Q: What does DFT-HSE06 give for the point defect Rh(Si) in 3C-SiC (F-43m, No. 216) (3C polytype, charge -1, spin 1, about Cs symmetry, nucleus: Si with 4 C at 1.87 to 1.90 Å, 3.08 Å from the atom with the most spin, mean of 2 alike) (remark: the ground state is unsure)?
A: The net spin on the atom (in its Voronoi cell) is 0.019 electrons, the net s spin on the atom (in its PAW sphere) is 0.001 electrons, the net p spin on the atom (in its PAW sphere) is 0.001 electrons and the net d spin on the atom (in its PAW sphere) is 0.004 electrons.